Simulation summary

TPSS gives monoclinic CaMgMn₃O₈ (Cm, no. 8) (remark: doubtful: it includes the strain energy of another functional's geometry) an energy of mixing from Ca2Mn3O8 and Mg2Mn3O8 in the C2/m structure of 16.89 meV/atom.